First-principles data

Q: What does r2SCAN+rVV10 give for a Br atom (in Br3Si; bonded to Si, and to Al of the surface; one of 3 alike) of reacted SiBr4 (split into Br3Si (on Al and O) and Br (on Al)) on pristine α-Al2O3(0001) (coverage = 0.73/nm2) (remark: other products may be lower)?
A: The Br–Si bond length is 2.48 Å, the adsorbate–surface Br–Al bond length is 2.44 Å and the height above the topmost non-hydrogen atom of the adsorbate-free surface is 2.7 Å.

Task: estimate the r2SCAN+rVV10 result for the band of the O-H stretch of weakly hydrogen-bonded OH bonded to Si (one mode per cell) at the reacting site after the step O-H* + SiMe3Cl → O-SiMe3* + HCl on amorphous SiO2 with a surface OH density of 4.1 nm⁻² (in-plane cell area of 1.5 nm²) (remark: such values missed their lab check in r2SCAN+rVV10; one small patch, and a learned potential made the glass; the product may have lower forms; rough for a hydrogen-bonded group).
Answer: Morse estimate of the anharmonic vibrational wave number 3585 1/cm

Task: estimate the ωB97M-V//ωB97X-D3(BJ) result for the gas-phase dissociative electron attachment e⁻ + InH(OMe)2 → InH(OMe)⁻ + OCH3 (remark: not checked against measurements).
Answer: thermodynamic threshold energy at 0 K 1.25 eV

Q: What does ωB97M-V//ωB97X-D3(BJ) give for gaseous Ru(CNMe) (name: (methyl isocyanide)ruthenium)?
A: The positive-ion energy change on relaxing from the neutral's geometry is -0.26 eV.

Task: estimate the r²SCAN result for magnesium impurity at the (10-12)[1-210] symmetric tilt boundary in hexagonal close-packed ruthenium (area per solute atom of 0.69 nm²) (remark: only its sign was checked against measurements).
Answer: ΔW_sep per solute atom (Rice-Wang), as-cleaved solute site, negative for embrittlement -0.36 eV and change in the Griffith work of interfacial separation due to the solute (solute left at the site where cleavage finds it) -0.08 J m-2

Q: What does HSE06 on r2SCAN geometries give for an O atom (bonded to 3 In and 2 Ga; to 3 In and 1 Ga without the defect; 2.82 Å from the defect) at an O vacancy (charge +2; the missing O was bonded to 3 In and 1 Ga; nearest metals In at 2.2 Å, In at 2.3 Å, Ga at 2.3 Å, In at 2.7 Å and In at 3.4 Å) in a-InGaZnO4 (cooling rate 270 K/ps) (remark: such values missed their lab check; a learned potential made the glass; the structure isn't a minimum in HSE06)?
A: The nuclear quadrupole coupling constant C_Q of ¹⁷O is 3.16 MHz.

Q: What does transition-state theory on r2SCAN+rVV10 give for the reaction Si2H5* → SiH* + SiH4(g) (elimination from an adsorbed fragment; the group's SiH3 leaves with one of its own H atoms) at the two atoms of one dimer (Si-Si2H5 and Si-H) on Si(001)-(2×1) with all other surface sites capped by H (A = 2.36 nm² per surface cell) (remark: not checked against measurements; the products lie above the transition state)?
A: The log10 k (k in s⁻¹) at 400 °C is -0.6, the log10 k (k in s⁻¹) at 600 °C is 2.6, the log10 k (k in s⁻¹) at 800 °C is 4.6 and the log10 k (k in s⁻¹) at 1000 °C is 6.0.

Task: estimate the rev-vdW-DF2 result for the reaction Ti(NH)Cl4* + H* → Ti(NH)Cl3* + HCl* on N/Ti-terminated TiN(100) (remark: this method missed its lab check; only an estimate, as no saddle converged; a reactant or product has no intact minimum).
Answer: activation barrier with respect to the separately adsorbed reactants 1.42 eV

Q: What does LDA give for titanium-doped Hf0.5Zr0.5O2 in the polar Pca2_1 phase, Ti on 6.25% of cation sites (uniform cation-plane-crossing switching path through Pbcm (oxygen crosses), (111) film, ε_biax = +1%, one quasirandom Hf15Zr15Ti2O64 cell) (remark: not checked against measurements)?
A: The polarisation switching barrier is 146.5 meV per formula unit, the energy of the polarization-reversed state with respect to the starting state, for a fixed dopant arrangement is 1.2 meV per formula unit and the half the switched polarization along c is 68.7 μC/cm².

Q: What does r2SCAN on PBEsol geometries give for 60° dislocations with b = 1/2⟨110⟩ in Cu (copper) [Fm-3m, No. 225] (b = 1/2⟨110⟩, line direction ⟨110⟩, slip plane (111), periodic dislocation dipole, core separation 22 Å) (remark: not checked against measurements)?
A: The dislocation energy per unit length, including core and elastic contributions is 0.540 eV/Å.

Q: What does rev-vdW-DF2 give for CH3CC adsorbed on Ir(111)?
A: The shortest interfacial C–Ir bond, adsorbate C to surface Ir is 1.90 Å, the longest C–C bond in the adsorbed species is 1.48 Å and the r(C–H) within the adsorbate is 1.10 Å.

Task: estimate the PBE0-D3(BJ)//ωB97X-D3(BJ) result for gaseous ZnMe(NSi2H6) (name: (disilylamido)(methyl)zinc) (remark: not checked against measurements).
Answer: vertical ionisation energy (VIE) 9.02 eV, adiabatic IP 8.56 eV, adiabatic electron affinity (EA_a) 0.20 eV and E(neutral) − E(anion) at the anion's equilibrium geometry 1.39 eV

Q: What does PBEsol give for Mg_Rh at the 1/2⟨110⟩ edge dislocation in Rh (rhodium) [Fm-3m, No. 225] (b = 1/2⟨110⟩, ξ ∥ ⟨112⟩, (111) glide plane, defect repeated periodically every 9.3 Å along the line)?
A: The dNN(Mg) at the dislocation core is 2.6 Å, the Löwdin Q(Mg), core site is 1.15 e, the distance from the dislocation core center to the most stable site is 3.0 Å and the excess Voronoi volume of the lowest-energy site, evaluated in the undecorated dislocation core is 6.7 %.

Q: What does r²SCAN give for lanthanum and cerium co-doped monoclinic HfO2 (P21/c) on 6.25% and 3.12% of cation sites respectively, with 1.56% of O sites vacant for charge compensation (0 GPa, Hf29La2CeO63 quasirandom supercell, single configuration) (remark: not checked against measurements)?
A: The theoretical band gap (counting any defect levels) is 2.0 eV.

Q: What does r2SCAN+rVV10 give for wurtzite Ga0.75Sc0.25N doped with 2.08% La on the cation sites (stress-free, single Ga35Sc12LaN48 special quasirandom structure, collective polarization reversal through the hexagonal-BN-like intermediate) (remark: this method missed its lab check; real films switch at far lower fields)?
A: The ideal coercive field from the steepest point of the switching energy profile, forward is 25.9 MV/cm and the intrinsic switching field from the maximum slope of the energy path, backward is 25.7 MV/cm.

Task: estimate the LC-ωPBE-D3(BJ)/SMD//B3LYP-D4 with no outer waters result for [Zn(H2O)6]²⁺ + HS⁻ = [Zn(HS)(H2O)4]⁺ + 2 H2O (aqueous) (ligand, in any protonation state: sulfide) (remark: the same calculation in ωB97M-V/SMD missed its lab check; the method's mean absolute error on like measurements is 8.8 log units).
Answer: log K for binding at 25 °C 15.2

Q: What does transition-state theory on optB88-vdW//r2SCAN+rVV10 give for the reaction O-[C3H9Si]* + Hf(MeCp)2Me(OMe) → O-Hf(MeCp)2(OMe)* + [C3H9Si]Me (Hf(MeCp)2Me(OMe) = methoxo(methyl)bis(methylcyclopentadienyl)hafnium) at a full inhibitor layer of (dimethylamino)trimethylsilane (bound by SiMe3(NMe2) + H* → SiC3H9* + C2H7N; 2.5 per nm²) on a-HfO2 (6.7 OH/nm²) (1.19 nm² slab cell, gas phase at 10 Pa) (remark: not checked against measurements; a higher saddle may lie on the way; a spectator ligand has slipped on or left its metal; an unconfirmed saddle; one patch of a glass that a learned potential made; with estimated vibrations)?
A: The log10 of the net rate per site in s⁻¹ at 150 °C, ignoring competing reactions is -34.4, the log10 of the net rate per site in s⁻¹ at 250 °C, ignoring competing reactions is -28.6 and the log10 of the net rate per site in s⁻¹ at 350 °C, ignoring competing reactions is -24.6.

Task: estimate the DD-r2SCAN result for a titanium-for-aluminum substitution paired with a hydrogen interstitial defect (Ti_Al–H_i) in 2H-aluminum nitride (lowest-energy structure taken separately for each charge) (remark: not checked against measurements).
Answer: lowest of the three principal elastic dipole components, charge -1, Fermi level pinned to the VBM (positive = lattice dilation) 5.7 eV, median eigenvalue of Pij for q = -1 and EF = Ev (positive = lattice expansion) 15.5 eV and largest principal value of the elastic dipole tensor in charge state -1 with the Fermi level at the VBM (positive for lattice expansion) 15.7 eV

Task: estimate the optB88-vdW//rev-vdW-DF2 result for the elementary step CH3OH* → CH3O* + H* on the Si-terminated (011) surface of MnP-type RhSi (axes b < a < c) (remark: the same calculation in rev-vdW-DF2 missed its lab check).
Answer: forward activation barrier from the adsorbed reactant 0.29 eV and Ea,app (from the gas-phase reactant) -0.61 eV

Task: estimate the r2SCAN+rVV10 result for a Ga atom (in C2H6Ga; bonded to 2 C, and to 2 O of the surface) of reacted GaMe3 (split into C2H6Ga (on O) and CH3 (on Mo)) on Mo(110) surface with a 1/2 ML (2×1) oxygen overlayer in threefold sites (coverage = 0.89/nm2) (remark: other products may be lower).
Answer: Ga–C bond length 1.95 Å, adsorbate–surface Ga–O bond length 2.02 Å and height above the topmost non-hydrogen atom of the adsorbate-free surface 1.7 Å

Q: What does HSE06 ΔSCF on r2SCAN geometries give for the metal atom (of those within 4 Å) whose 1s level changes most at interstitial H (charge +1) in amorphous 5:1:3 indium-gallium-zinc oxide (remark: not checked against measurements; a learned potential made the glass; some sites aren't minima in HSE06; some sites include a lasting rearrangement of the glass)?
A: The Zn 2p XPS BE shift variability between sites where the probed atom is Zn (1 SD, n = 6) is 0.16 eV.

Task: estimate the harmonic transition-state theory on r2SCAN+rVV10//rev-vdW-DF2 result for the surface reaction AlH3(ads) + CoCl2(ads) → AlH3Cl(ads) + CoCl(ads) on Al/Co-terminated CoAl(110) (remark: the same calculation in rev-vdW-DF2 missed its lab check on barriers; the energy of spin polarization is rev-vdW-DF2's; the program warned about an electronic state; may be too high, as its change with spin is borrowed; only an estimate, as no saddle converged; the slab's lower magnetic state isn't used).
Answer: common logarithm of the rate constant of the forward reaction in s⁻¹ per site, at 200 °C and unit coverages 10.3, common logarithm of the rate constant of the forward reaction in s⁻¹ per site, at 300 °C and unit coverages 10.7, common logarithm of the rate constant of the forward reaction in s⁻¹ per site, at 400 °C and unit coverages 10.9 and log10 of the reverse rate constant in s⁻¹ at 300 °C, per site at unit coverages 9.7

Task: estimate the r2SCAN+rVV10 result for a ruthenium interstitial defect (Ru_i) in hexagonal boron nitride.
Answer: dNN(Ru–N) at q = +2 2.22 Å, dNN(Ru–N) at q = +1 2.25 Å, dNN(Ru–B) at q = 0 2.36 Å, dNN(Ru–B) at q = -1 2.14 Å and dNN(Ru–B) at q = -2 2.05 Å

Task: estimate the r2SCAN + T-matrix and Boltzmann transport result for a selenium substitutional (SeGe) in α-germanium (neutral defects, 1 × 10²⁰ cm⁻³, 300 K, RTA) (remark: this method missed its lab check; rough, as its electronic state depends on the k-points; sensitive to a small gap between the defect's levels).
Answer: phonon frequency at 50% thermal conductivity accumulation 1.1 THz and phonon mean free path (MFP) at which cumulative κ reaches 50% of the total 550 nm